Formula & Theory & Al-N distance in the transition state (breaking bond) [Å] & Magnitude of the transition state's imaginary frequency (rigid slab) [cm-1] & Net Bader charge on the adsorbate in the transition state [e] & Zero-point correction to the forward barrier [eV] \\
\hline
reaction AlH(N(CH3)2)2* → AlH(N(CH3)2)* + N(CH3)2* on Al/Cu-terminated θ-CuAl2(101) & rev-vdW-DF2 & 2.97 & 95 & -0.63 & -0.07 \\